DFT results

HSE06 predicts that tetragonal Ir2Zr2Ca (I4/mmm) (+3% (001) biaxial strain) (remark: without LO-TO splitting) has a highest optical phonon frequency at Γ of 234 cm-1.
MACE-MPA-0+D3(BJ) (machine-learned potential) gives hexagonal C6N6O3 (P63/m) (under 2 GPa pressure) (remark: doubtful: it relaxed to a cell whose proportions differ from the given one's by over 8%; without LO-TO splitting) a highest optical phonon frequency at Γ of 2214 cm-1.